BN (F-43m), C on N's site next to a vacancy of B, in its lowest form at each charge; r2SCAN (remark: not checked against measurements); relaxation volume (charge state -1, electron reservoir at the VBM): 2.6 Å^3; relaxation volume in charge state -1 with the Fermi level at the conduction band minimum: 2.1 Å^3; minimum dE_f/dε over defect orientations for biaxial tensile strain in the (001) plane, q = -1, E_F at the VBM: -145 meV/%; maximum dE_f/dε over defect orientations for biaxial tensile strain in the (001) plane, q = -1, E_F at the VBM: -79 meV/%; minimum ∂E_form/∂ε over orientations, uniaxial tension along [110] with lateral relaxation, charge state -1, Fermi level at E_v: -140 meV/%; max. dE_f/dε over orientations (uniaxial stress ∥ [110], tensile ε > 0, q = -1, E_F = E_VBM): -1 meV/%
wurtzite-type GaN doped with zinc on 4.17% of the cation sites and oxygen on 4.17% of the anion sites, no applied stress, one SQS realization with cell contents Ga₄₆Zn₂N₄₆O₂, uniformly poled (one domain); HSE06 (remark: not checked against measurements); piezoelectric tensor element e33: 0.79 C/m²; piezoelectric tensor element e31: -0.41 C/m²; piezoelectric tensor element e15: -0.29 C/m²; substrate-clamped piezoelectric coefficient (e31,f): -0.60 C/m²
monoclinic Ga₂O₃, Ga vacancy (V_Ga), 4-fold O-coordinated Ga site, mean distance 1.84 Å, total magnetic moment 2 μB for q = -1 and 1 μB for q = -2, metastable configuration for q = -1; HSE06 (remark: one charge is never the lowest (negative U)); (-1/-2) defect level above the top of the valence band: 1.55 eV; (-1/-2) defect level below the bottom of the conduction band: 2.65 eV
Ge(100)-(2×1), with one Cl on each dimer atom, etch step (*Ge)2GeCl2 + Cl2(g) → (*Ge)GeCl3 + *GeCl (Cl2 breaking the Ge-Ge back bond; once the site has reacted with 1 Cl2), 1.28 nm² cell; RPBE//r2SCAN+rVV10 (remark: not checked against measurements; includes the strain of a crowded layer); adsorption energy of the unreacted molecule (negative = exothermic): 0.16 eV; product energy with respect to the separated reactants: -1.13 eV